DFT results

## ZnMg3S3Se in R3m, +1.5% biaxial strain in the (11-20) plane
mTASK results
calculated E$_{gap}$: 4.10 eV

## BeCd$_3$O$_4$ in I-42m
DFT-r2SCAN results
density: 6.482 g/cm3
average nearest-neighbour interatomic distance: 1.867 Å
cell parameter a: 4.772 Å
c-axis lattice parameter: 9.232 Å
mean bond length between the Cd site and its 4 nearest neighbours: 2.198 Å